PBEsol on r²SCAN+rVV10 geometries predicts that a vacuum-separated ZrO2 (001) slab containing 6 cation planes and constructed from the non-centrosymmetric orthorhombic structure (space group Pca2_1) (c as the polar axis, (1×2) cell, adsorbates: 2 OH⁻ (positive face) and 2 H⁺ (negative face), defects per 53 Å² cell: 2 Sm_Zr and 1 V_O, dopant site: outermost cation layer at the negative polar face) (remark: not checked against measurements) has a solution energy of Sm taking up bixbyite Sm2O3 and giving off monoclinic ZrO2 of -0.498 eV per Sm.